Formula; Space group; Functional; Lowest optical phonon at the zone centre (negative if imaginary) [cm⁻¹]
Ba5O4; I4/m; MACE-MPA-0 (machine-learned potential); -50.78